Calculated properties

## ZnO(10-10) (wurtzite, P6_3mc, bare surface), ligand transfer O* + MoF6 → O-MoF5* + F*, which hands F to a top Zn atom (originally bonded to 3 O), periodic surface cell, 1.34 nm² in area
HSE06-D3(BJ)//r2SCAN+rVV10 results
remark: not checked against measurements; a higher saddle may lie on the way; the saddle may be that of another motion
intrinsic activation energy (relative to the adsorbed reactant): 0.34 eV
apparent activation barrier relative to the separated reactants: -1.87 eV
backward reaction barrier: 0.10 eV

## bare NiAl (110) substrate, intact adsorbed SO2, θ = 1.08 nm⁻²
r2SCAN on r2SCAN+rVV10 geometries results
surface work function in the presence of the adsorbate: 5.01 eV

## pair of neutral Cr and Br atoms in vacuum, zero of energy at infinitely separated atoms, lowest electronic state obtained
scalar-relativistic MP2 results
remark: not checked against measurements
energy relative to the separated atoms at R = 0.9 Å: 181.3 eV
energy relative to the separated atoms at R = 1 Å: 113.7 eV
energy relative to the separated atoms at R = 1.2 Å: 47.01 eV
energy relative to the separated atoms at R = 1.3 Å: 29.83 eV
energy relative to the separated atoms at R = 1.4 Å: 18.64 eV
energy relative to the separated atoms at R = 1.5 Å: 11.00 eV

## silicon (Si), F_i–F_i center, charge 0, C2h symmetry, local vibrational mode: the highest of 2 found about its light atoms
r²SCAN results
remark: further local modes may be missing
higher of the kinetic energy distribution (KED) fractions for the 2 silicon atoms 1.72 Å from the defect's fluorine: 0.23
modal KE fraction on the other defect F: 0.22
kinetic energy fraction of the mode localized on the smaller contributor of the 2 Si neighbors at 1.72 Å from the defect F: 0.21
fractional contribution of one of the defect's two fluorine atoms to the kinetic energy of the mode: 0.20
displacement angle θ relative to ⟨111⟩ (other F of the two in the defect): 26 deg

## reaction of adsorbed NH with adsorbed O to give adsorbed OH and adsorbed N on the Al-terminated (110) surface of Al3Ta
harmonic transition-state theory on optB88-vdW//rev-vdW-DF2 results
remark: the same calculation in rev-vdW-DF2 missed its lab check on barriers
log10(kf/s⁻¹) at 200 °C, per site at unit coverages: 1.3
log10(kf/s⁻¹) at 300 °C, per site at unit coverages: 3.3
log10(kf/s⁻¹) at 400 °C, per site at unit coverages: 4.7
log10 kb (s⁻¹ per site, unit coverages) at 300 °C: 12.0

## tantalum phosphide (TaP) in I41md, #109
r²SCAN results
remark: not checked against measurements
bulk ballistic conductance per unit area along [110] at 300 K: 0.0540 ×10¹⁵ S/m²

## silicon carbide (SiC) in F-43m, #216, C recoil, 27.1 eV PKA bonded to 4 Si, 184-atom supercell, 0 K, recoil along [0.75 0.4 1], 54° from the direction to a bonded neighbor, impact parameter 1.0 Å relative to the C atom 2.9 Å ahead, single trajectory
PBEsol on r2SCAN geometries results
remark: not checked against measurements; run without spin, though a magnetic state lies lower
stored defect energy after relaxation: 10.52 eV

## a-HfO2 with a surface OH coverage of 6.7 per nm², tetrakis(dimethylamido)hafnium adsorbed on a full inhibitor layer of butylamine (bound by BuNH2 + OH* → C4H10N* + H2O; 4.2 per nm²), 1.19 nm² of surface per supercell
r2SCAN+rVV10 results
remark: not checked against measurements; one patch of a glass that a learned potential made
non-dissociative adsorption energy (negative if bound): -0.74 eV

## a-GaZnO (Ga:Zn = 1:2), O atom (of a hydroxyl; neighbours Ga at 1.97 Å (which has 4 O), Zn at 1.98 Å (4 O); H at 0.979 Å; 0.98 Å from the defect) at interstitial H (charge +1; as a hydroxyl; nearest metals Zn at 2.3 Å, Ga at 2.4 Å, Ga at 2.8 Å, Zn at 3.0 Å and Zn at 3.1 Å)
r2SCAN ΔSCF results
remark: a learned potential made the glass; includes a lasting rearrangement of the glass; without the cell's charged background, about 0.2 eV higher per unit of positive charge
O 1s chemical shift in binding energy, referenced to the average of all O sites in the defect-free film: 1.53 eV

## In2O3 (Ia-3) doped with tungsten to 9.5×10²⁰ cm⁻³ (3.12% of the indium sites), neutral dopants periodically arranged on sites of symmetry 2 with 6-fold oxygen coordination, undoped lattice constants from r2SCAN, SOC omitted
TASK on r2SCAN geometries results
remark: not checked against measurements; another form is close in energy, and other methods may prefer it
height of the Fermi level above the conduction band bottom in the undoped crystal with the same free-electron density and a uniform neutralising background: 1.119 eV

## Cl substituting for Al at the Σ5 (310)[001] symmetric tilt grain boundary in CsCl-type RuAl, one solute atom per 0.84 nm²
r²SCAN results
remark: not checked against measurements
Rice-Wang ΔW_sep per solute, most favorable free-surface site on either side of the fracture (< 0 embrittling): -2.89 eV
segregation-induced change in ideal work of fracture per unit area, solute at its most stable site on either fracture surface: -0.55 J m⁻²
E_seg^FS (substitutional in bulk RuAl → lowest-energy site on either fracture surface, negative = bound): -4.72 eV

## an O vacancy in amorphous In-Zn oxide (In:Zn = 1:3), 153-atom sample no. 5, Fermi level at the conduction band minimum, against ½O2
DD-PBE0 results
remark: a learned potential made the glass; not checked against measurements
defect formation energy at the lowest-energy site, q = +2: 2.73 eV
defect formation energy at the lowest-energy site, q = 0: 2.12 eV